{"formula": "Ti4VCN4", "sg": "Immm, #71", "xc": "MACE-MPA-0 (machine-learned potential)", "lowest optical phonon frequency at Γ (imaginary shown as negative) [1/cm]": 161.1}
{"formula": "GaSe", "case": "freestanding sheet", "xc": "GGA-PBEsol", "lowest optical phonon frequency at Γ (imaginary shown as negative) [1/cm]": 53.38}